{"compound": "slab model of the monoclinic HfO2 (-111) surface (P21/c, free-standing, 5 cation layers)", "system": "1 O adsorbed as peroxide per 44 Å² cell on each surface", "method": "one-shot HSE06 on r2SCAN+rVV10 orbitals and geometries", "remark": "not checked against measurements; the k-mesh can miss a band edge", "ionisation energy (mean of both faces) [eV]": 8.02, "electron affinity (mean of both faces) [eV]": 2.44, "calculated band gap (counting any surface states) [eV]": 5.58}
{"compound": "unsupported (110) nanosheet comprising 8 cationic layers of c-ZrO2 (Fm-3m)", "system": "zero adsorbate coverage", "method": "HSE06 on r2SCAN+rVV10 geometries", "remark": "not checked against measurements; the film left that phase as it relaxed, and what it became depends on the search; the k-mesh can miss a band edge", "ionisation energy (mean of both faces) [eV]": 6.22, "electron affinity (mean of both faces) [eV]": 1.46, "calculated band gap (counting any surface states) [eV]": 4.76}
{"compound": "a free-standing (100) film of 6 cation layers cut from monoclinic (P21/c) Hf0.5Zr0.5O2", "system": "Hf and Zr in alternate planes, at +1.5% biaxial strain, bare", "method": "one-shot HSE06 on r2SCAN+rVV10 orbitals and geometries", "remark": "not checked against measurements; the k-mesh can miss a band edge", "ionisation energy (mean of both faces) [eV]": 8.28, "electron affinity (mean of both faces) [eV]": 3.20, "calculated band gap (counting any surface states) [eV]": 5.08}
{"compound": "self-standing TiO2(210) film of 4 cationic layers derived from the bulk brookite structure", "system": "indices based on a 9.2 × 5.4 × 5.1 Å unit cell, bare surfaces", "method": "one-shot HSE06 on r2SCAN+rVV10 orbitals and geometries", "remark": "this method missed its lab check; the k-mesh can miss a band edge", "ionisation energy (from the bulk band edge, mean of both faces) [eV]": 8.21}
{"compound": "Pca2_1 ZrO2 (001) slab in vacuum (6 cation layers)", "system": "polar axis [001], (1×2) slab, 2 OH⁻/H⁺ adsorbed on the positive/negative faces and 1 Zr-site Ge per 53 Å² cell, dopants in the first cation layer of the positively polarized face", "method": "one-shot HSE06 on r2SCAN+rVV10 orbitals and geometries", "remark": "not checked against measurements; sensitive to the arrangement of H; the k-mesh can miss a band edge", "ionisation energy (polarization's positive face) [eV]": 7.50, "ionisation energy (polarization's negative face) [eV]": 6.68, "electron affinity (polarization's positive face) [eV]": 2.20, "electron affinity (polarization's negative face) [eV]": 1.38, "calculated band gap (counting any surface states) [eV]": 5.30}
{"compound": "substrate-free film of 10 cation planes cut parallel to (110) from a halite-type MgO crystal (Fm-3m)", "system": "(2×2) cell, 3 H2O(ads)/50 Å² on each side", "method": "one-shot HSE06 on r2SCAN+rVV10 orbitals and geometries", "remark": "not checked against measurements; sensitive to the arrangement of H; the k-mesh can miss a band edge", "ionisation energy (face with the higher vacuum level) [eV]": 6.36, "ionisation energy (face with the lower vacuum level) [eV]": 6.22, "electron affinity (face with the higher vacuum level) [eV]": 1.20, "electron affinity (face with the lower vacuum level) [eV]": 1.06, "calculated band gap (counting any surface states) [eV]": 5.16}
{"compound": "a free-standing (110) film of 7 cation layers cut from rock salt (Fm-3m) ZnO", "system": "bare", "method": "HSE06 on r2SCAN+rVV10 geometries", "remark": "not checked against measurements; it may have no barrier to the lower form; only metastable; the k-mesh can miss a band edge", "ionisation energy (mean of both faces) [eV]": 5.75, "electron affinity (mean of both faces) [eV]": 4.29, "calculated band gap (counting any surface states) [eV]": 1.47}
{"compound": "slab model of the monoclinic HfO2 (001) surface (P21/c, free-standing, 6 cation layers)", "system": "2×1 cell, bare, doped with 1 Al for Hf and 1 interstitial H per 53 Å² cell, dopants in the second cation layer", "method": "one-shot HSE06 on r2SCAN+rVV10 orbitals and geometries", "remark": "not checked against measurements; the k-mesh can miss a band edge", "ionisation energy (face near the dopants) [eV]": 7.91, "ionisation energy (far face) [eV]": 8.17, "electron affinity (face near the dopants) [eV]": 2.52, "electron affinity (far face) [eV]": 2.78, "calculated band gap (counting any surface states) [eV]": 5.39}
{"compound": "slab model of the monoclinic HfO2 (-111) surface (P21/c, free-standing, 6 cation layers)", "system": "bare, doped with 1 Ti for Hf per 44 Å² cell, dopants in the outermost cation layer", "method": "r2SCAN+rVV10", "remark": "not checked against measurements; the k-mesh can miss a band edge", "ionisation energy (face near the dopants) [eV]": 7.00, "ionisation energy (far face) [eV]": 6.85, "electron affinity (face near the dopants) [eV]": 3.58, "electron affinity (far face) [eV]": 3.43, "calculated band gap (counting any surface states) [eV]": 3.42}